First-principles data

Formula, Space group, System, Method, Directionally averaged lattice contribution to the thermal conductivity at 300 K (MLFF + BTE) [W/(m·K)], Lattice thermal conductivity along the most conductive direction at 300 K from the Boltzmann transport equation with a machine-learned potential [W/(m·K)], "Lattice thermal conductivity along the least conductive direction at 300 K (BTE, machine-learned potential) [W/(m·K)]", Ratio of largest to smallest principal lattice thermal conductivity at 300 K from the phonon Boltzmann equation with a machine-learnt potential, Tr(κL)/3 of the isotope-pure crystal at 300 K from the phonon Boltzmann equation with an ML interatomic potential [W/(m·K)], Average phonon linewidth as a percentage of frequency at 300 K from a BTE calculation with a machine learning potential (MLP) [%], expt.
orthorhombic IrGaSi, Aea2, temperature: 300, "Boltzmann equation in PET-MAD, on a structure that the potential relaxed and DFT didn't", 4.40, 4.58, 4.30, 1.06, 4.42, 1.10, -
cubic strontium germanate, Pm-3m, "temperature: 300, grain: 20", "Boltzmann equation in PET-MAD, on a structure that the potential relaxed and DFT didn't", 11.21, 11.21, 11.21, 1.00, 11.32, 2.70, -
hexagonal EuTa₂WSe₆, P-6, temperature: 300, "Boltzmann equation in PET-OMat, on a structure that the potential relaxed and DFT didn't", 5.41, 6.90, 2.44, 2.82, 5.52, 0.52, -
monoclinic vanadium pentoxide, C2/m, temperature: 300, "Boltzmann equation in PET-MAD, on a structure that the potential relaxed and DFT didn't", 4.66, 7.51, 1.92, 3.91, 4.66, 3.80, V2O5 (Pmmn): thermal conductivity 4.4 W/(m K) (298 K)